rVV10 run on C7H8O2Te [P-1], +1.5% uniaxial strain along [010] finished: strain energy = 0.156 meV per atom, uniaxial stress (tension positive) = 0.298 GPa
PET-OMat-S (machine-learned potential) run on tetragonal Al5CuRh4 [#123], -1.2% (001) biaxial strain finished: strain energy = 2.777 meV per atom, average in-plane stress (tensile positive) = -2.803 GPa